DFT results

Calculations on a P dopant on a Se site (site 2 of 5) in Cd7ZnSe5Te3 (Pm, No. 6) (1/10 substitution) with PBEsol (remark: doubtful: the moment doesn't fit the electron count, so bands are partly filled on this k-mesh) yield a cell spin magnetic moment of 0.504 μ_B and a largest on-site spin moment of 0.120 μ_B.

With PBEsol, we obtain for a Sn dopant on a Nb site in Ba2AlNbO6 (Fm-3m, No. 225) (1/4 substitution) (remark: doubtful) a cell spin magnetic moment of 0.300 μ_B and a largest on-site spin moment of 0.027 μ_B.

Calculations on Au substituting for B in cubic BAs (F-43m) (1 in 27) with BEEF-vdW (remark: doubtful) yield a cell spin magnetic moment of 0.273 μ_B and a largest on-site spin moment of 0.041 μ_B.

Calculations on neutral interstitial H in Cs5F4Cl (C2/m, No. 12) (30-atom simulation cell) with optB88-vdW (remark: doubtful: the moment doesn't fit the electron count, so bands are partly filled on this k-mesh) yield a cell spin magnetic moment of 0.750 μ_B and a largest on-site spin moment of 0.024 μ_B.

Calculations on Co substituting for Mg (6-fold site) in Mg2SiO4 (Cmc21) (12.5% Co) with r2SCAN yield a cell spin magnetic moment of 3 μ_B and a largest on-site spin moment of 2.570 μ_B.

Calculations on an As dopant on a Ge site in Y2GeO5 (C2/c, No. 15) (1/4 substitution) with r2SCAN yield a cell spin magnetic moment of 1 μ_B and a largest on-site spin moment of 0.235 μ_B.

With r2SCAN+rVV10, we obtain for neutral Al on the La site in La3VAlS7 (P63, No. 173) (24-atom simulation cell) (remark: not the ground state) a cell spin magnetic moment of 6 μ_B and a largest on-site spin moment of 2.425 μ_B.

With r2SCAN, we obtain for a Pd dopant on a Sn site in Sn2TiO4 (P42/mbc, No. 135) (1/8 substitution) a cell spin magnetic moment of 0.001 μ_B and a largest on-site spin moment of 0.000 μ_B.

With MS-PBEl, we obtain for a Ni dopant on a Zn site in kesterite Cu2ZnGeTe4 (1/4 substitution) (remark: doubtful: the moment doesn't fit the electron count, so bands are partly filled on this k-mesh) a cell spin magnetic moment of 0.594 μ_B and a largest on-site spin moment of 0.299 μ_B.

With MGGAC, we obtain for Y substituting for Sr in SrCuTeF (P4/nmm) (25% Y) a cell spin magnetic moment of 0.993 μ_B and a largest on-site spin moment of 0.362 μ_B.

Calculations on a neutral Cr vacancy in ScCrO3 (Pnma) (40-atom cell) with r2SCAN+rVV10 (remark: not the ground state) yield a cell spin magnetic moment of 18 μ_B and a largest on-site spin moment of 2.516 μ_B.

Calculations on a Ge dopant on a N site (5-fold site) in CsLi2H6N3 (Cmcm, No. 63) (1/12 substitution) with r2SCAN yield a cell spin magnetic moment of 1 μ_B.

Calculations on Mo4Cr2S4AsSe7 (Cm, No. 8) (pair in the middle configuration) with GAM (remark: doubtful: the moment doesn't fit the electron count, so bands are partly filled on this k-mesh) yield a cell spin magnetic moment of 8.197 μ_B and a largest on-site spin moment of 2.758 μ_B.

With r2SCAN, we obtain for Bi substituting for S (site 1 of 4) in CdHgSSe (Cm) (1 in 8) (remark: doubtful) a cell spin magnetic moment of 0.222 μ_B and a largest on-site spin moment of 0.060 μ_B.

With TM, we obtain for Sb substituting for Se (site 4 of 6) in ZrSn4S4Se6 (P3m1) (1 in 18) (remark: doubtful: the moment doesn't fit the electron count, so bands are partly filled on this k-mesh) a cell spin magnetic moment of 0.760 μ_B and a largest on-site spin moment of 0.117 μ_B.

Calculations on an As dopant on an O site (site 2 of 2) in BeH2O2 (P212121, No. 19) (1/16 substitution) with PBEsol yield a cell spin magnetic moment of 1 μ_B.

Calculations on a Hf dopant on an In site (site 2 of 2) in InVO4-I (1/4 substitution) with r2SCAN yield a cell spin magnetic moment of 1 μ_B and a largest on-site spin moment of 0.374 μ_B.

Calculations on a neutral Nb vacancy in Rb3NbSe3Te (R3m, No. 160) (32-atom simulation cell) with r2SCAN yield a cell spin magnetic moment of 1 μ_B and a largest on-site spin moment of 0.330 μ_B.

Calculations on a neutral Mn vacancy (site 2 of 2) in SrMnBi2 (C2, No. 5) (32-atom simulation cell) with PBEsol (remark: doubtful: the moment doesn't fit the electron count, so bands are partly filled on this k-mesh) yield a cell spin magnetic moment of 3.482 μ_B and a largest on-site spin moment of 3.823 μ_B.

Calculations on a Bi dopant on a Sn site in TiSn3S7Se (R3m, No. 160) (1/6 substitution) with MVS (remark: doubtful) yield a cell spin magnetic moment of 0.117 μ_B and a largest on-site spin moment of 0.012 μ_B.

With PBEsol, we obtain for a Pb dopant on a Mn site in Rb2MnF5 (P4/mmm, No. 123) (1/4 substitution) a cell spin magnetic moment of 3 μ_B and a largest on-site spin moment of 3.281 μ_B.

Calculations on a vanadium dopant on a Gd site (site 2 of 2) in C-type Gd2O3 (1/16 substitution) with PBEsol yield a cell spin magnetic moment of 107 μ_B and a largest on-site spin moment of 6.779 μ_B.

Calculations on a Sb dopant on a Se site (site 3 of 7) in InGa7TeSe7 (P3m1, No. 156) (1/21 substitution) with N12 (remark: doubtful: the moment doesn't fit the electron count, so bands are partly filled on this k-mesh) yield a cell spin magnetic moment of 0.576 μ_B and a largest on-site spin moment of 0.075 μ_B.

Calculations on P substituting for Te (next to 1 Cd and 3 Zn) in Cd2Zn2S3Te (P3m1) (1 in 6) with r2SCAN+D4 (remark: doubtful) yield a cell spin magnetic moment of 0.328 μ_B and a largest on-site spin moment of 0.070 μ_B.